| Compound | Symmetry | System | Theory | Remark | Result |
|---|---|---|---|---|---|
| interstitial K in amorphous Ti42Si8N50 | - | relaxed from the largest voids, site-averaged | DFT-r2SCAN | a learned potential made the glass | net atomic charge of K from Bader analysis, saddle point of the easiest hop 0.68 e; V_Bader(K) at the lowest-barrier saddle point 14.9 Å3; magnetic moment of K at the saddle point of the lowest-barrier hop 0 μB; minimum K–neighbour separation at the saddle point of the most facile hop 2.41 Å |
| ruthenium | P63/mmc | vacancy-assisted potassium migration, Ru-site substitutional–vacancy pair, vacancy also on the Ru site | DFT-r2SCAN | - | Bader charge of K in the lowest-energy configuration 0.51 e; magnetic moment of K in the lowest-energy state 0 μB; relaxation volume in the lowest-energy state 3.8 Å3; d_min(K-Ru) in the lowest-energy configuration 2.51 Å |
| Mo2C | Pbcn | K migration by the vacancy mechanism, on Mo's site, paired with a vacancy of Mo, axes a < c < b | DFT-r2SCAN | - | Bader charge of K in the lowest-energy configuration 0.62 e; magnetic moment of K in the lowest-energy state 0 μB; relaxation volume in the lowest-energy state 1.6 Å3; d_min(K-C) in the lowest-energy configuration 2.63 Å; d_min(K-Mo) in the lowest-energy configuration 2.73 Å |
| romarchite (tin monoxide) | - | V(O)–K(Sn), charge +1, atom: K with 3 O at 2.60 to 2.62 Å, part of the defect | DFT-r2SCAN | - | ground-state Bader charge of K 0.81 e |
| niobium disilicide | P6222 | K(Si) center | DFT-r2SCAN | - | QTAIM atomic charge q(K) 0.47 e; K site moment, m(K) 0 μB; relaxation volume ΔV_rel 15.0 Å3; nearest K–Nb separation 2.77 Å; nearest K–Si separation 2.78 Å |
| cobalt disilicide | Fm-3m | K(Si) center | DFT-r2SCAN | - | QTAIM atomic charge q(K) 0.50 e; K site moment, m(K) 0 μB; relaxation volume ΔV_rel 15.6 Å3; nearest K–Co separation 2.45 Å; nearest K–Si separation 2.82 Å |